Simulation summary

We ran r2SCAN+rVV10 on AuCu<sub>6</sub>Ge [P-6m2, hexagonal] and found that its density of electronic states g(E) within roughly 0.2 eV on either side of the Fermi level is 0.314 states/eV per atom.
When Sr2Ag2Al [Immm] is calculated with rVV10, the density of electronic states g(E) within roughly 0.2 eV on either side of the Fermi level is 0.546 states/eV per atom.
When YAl<sub>2</sub> [P6/mmm, hexagonal] (biaxially strained by +2% in the (0001) plane, cell otherwise fixed) is calculated with DFT (r2SCAN), the density of electronic states g(E) within roughly 0.2 eV on either side of the Fermi level is 0.402 states/eV per atom, the average Fermi velocity is 6.161 10⁵ m/s and the average in-plane stress (tensile positive) is 3.931 GPa.
We ran hybrid DFT (HSE06) on La<sub>2</sub>AuCu [Fm-3m, cubic] and found that its density of electronic states g(E) within roughly 0.2 eV on either side of the Fermi level is 0.669 states/eV per atom, its average Fermi velocity is 4.167 10⁵ m/s, its G<sub>VRH</sub> is 21.91 GPa, its polycrystalline Young's modulus (Hill) is 58.64 GPa, its c<sub>11</sub> is 89.47 GPa and its c<sub>12</sub> is 45.81 GPa.
When TaV<sub>4</sub>W [F-43m, cubic] is calculated with DFT (PBEsol), the density of electronic states g(E) within roughly 0.2 eV on either side of the Fermi level is 0.374 states/eV per atom, the G<sub>VRH</sub> is 93.13 GPa, the polycrystalline Young's modulus (Hill) is 246.6 GPa, the c<sub>11</sub> is 357.4 GPa, the c<sub>12</sub> is 171.8 GPa and the c<sub>44</sub> is 93.37 GPa.
We ran MS1 on Ru<sub>2</sub>Ni<sub>3</sub>Ag [P4/mmm, tetragonal] and found that its density of electronic states g(E) within roughly 0.2 eV on either side of the Fermi level is 1.040 states/eV per atom.
We ran DFT (PBEsol) on TlTeS [Cmcm, orthorhombic] (4.5 GPa) (remark: doubtful) and found that its density of electronic states g(E) within roughly 0.2 eV on either side of the Fermi level is 0.373 states/eV per atom.
We ran rVV10 on AuSeH [P-1, triclinic] and found that its density of electronic states g(E) within roughly 0.2 eV on either side of the Fermi level is 0.071 states/eV per atom.